Calculated properties

Q: What does LAK on r2SCAN geometries give for a Zn atom (bonded to 4 O; 3.08 Å from the defect) at an O vacancy holding one H (charge -1; as H on metal; the missing O was bonded to 1 In, 1 Ga and 1 Zn; nearest metals Ga at 1.4 Å, In at 1.8 Å, Zn at 2.2 Å, In at 3.2 Å and Zn at 3.3 Å) in amorphous multicomponent oxide with In, Ga and Zn cations in a mole ratio of 4:2:3 (remark: such values missed their lab check; a learned potential made the glass; it may ionize in a larger cell; metals trap two of the electrons, and in HSE06 such forms are almost never as stable as charge +1; the sign means little, as η is near 1)?
A: The zinc-67 quadrupolar coupling C_Q is 29.3 MHz.

Q: What does LAK on r2SCAN geometries give for a Zn atom (bonded to 4 O; 3.83 Å from the defect) at an O vacancy (charge 0; the missing O was bonded to 2 Ga and 1 Zn; nearest metals Ga at 1.5 Å, Ga at 1.6 Å, Zn at 2.0 Å, Zn at 2.7 Å and Zn at 3.6 Å) in Ga-Zn-O in the amorphous phase (Ga:Zn at. ratio 1:2) (remark: such values missed their lab check; a learned potential made the glass)?
A: The zinc-67 quadrupolar coupling C_Q is -22.4 MHz.

Task: estimate the r²SCAN result for a Zn atom (bonded to 4 O at 1.88 to 2.02 Å) in In-Zn-O in the amorphous phase (In:Zn at. ratio 1:3) (defect-free quenched configuration #1) (remark: such values missed their lab check; a learned potential made the glass).
Answer: zinc-67 quadrupolar coupling C_Q -15.2 MHz and EFG asymmetry parameter η 0.39

Q: What does HSE06 on r2SCAN geometries give for a Zn atom (bonded to 4 O; to 5 O without the defect; 2.53 Å from the defect) at interstitial H (charge -1; as a hydroxyl; nearest metals In at 2.5 Å, Zn at 2.5 Å, In at 2.8 Å, Ga at 2.9 Å and In at 3.0 Å) in low-density non-crystalline InGaZnO<sub>4</sub> (mass density 4.75 g/cm³) (remark: such values missed their lab check; a learned potential made the glass; metals trap two of the electrons, and in HSE06 such forms are almost never as stable as charge +1)?
A: The zinc-67 quadrupolar coupling C_Q is -22.1 MHz.